Calculated properties

r²SCAN gives LaAuSe2 (C2/m) (-1% biaxial strain in the (001) plane) a lattice constant a of 7.622 Å, a lattice constant b of 4.796 Å, a lattice constant c of 6.995 Å, a density of 6.779 g/cm³, a mean distance to the nearest neighbour of 2.569 Å and a shortest distance from Se to its first shell of neighbours of 2.418 Å.

GGA-PBEsol predicts that Pb3SrNb2O9 (P-3m1) (remark: doubtful) has a hole mass (harmonic mean over directions) of 0.613 m_e.